4H-SiC in P6$_{3}$mc, Li-for-C substitution, 4H polytype, quasi-cubic (k) C site, charge -1, Li relaxed off the site, like an interstitial beside a vacancy, no free-carrier scattering, 1e20 defects/cm³, 300 K, relaxation-time approximation by HSE06 (partly with r2SCAN force constants) + T-matrix and Boltzmann transport (remark: the same calculation in r2SCAN missed its lab check on dopants that give free carriers; the defect's scattering is probably a little low; from a small supercell, whose images affect the defect strongly) => frequency below which phonons carry 50% of the heat 2.6 THz, mean free path below which phonons carry 50% of the heat 1700 nm
cubic diamond (C), substitutional vanadium, neutral, 1 unpaired electron, 1e20 defects/cm³, 300 K, relaxation-time approximation by r2SCAN + T-matrix and Boltzmann transport (remark: this method missed its lab check; leaves out scattering by the defect's spin or reorientation; rough, as its electronic state depends on the k-points) => frequency below which phonons carry 50% of the heat 8.9 THz, mean free path below which phonons carry 50% of the heat 180 nm